Simulation summary

When ScSn3 in No. 221 (no spin) is calculated with r²SCAN+rVV10, the bulk modulus is 68 GPa.

We ran r²SCAN+rVV10 on LaTa3O9 in No. 63 and found that its formation energy is -3.31 eV/atom.

We ran r2SCAN meta-GGA on Fe7Co24Sb in No. 221 and found that its crystal density is 8.86 g/cm3, its energy above the lowest-energy combination of other phases is 128 meV per atom, its atomisation energy per atom is 4.62 eV/atom and its DOS at the Fermi level is 0.54 per eV per atom.

When the (111) surface plane of half-Heusler LiBeSb is calculated with r²SCAN+rVV10, the surface energy is 0.83 J/m².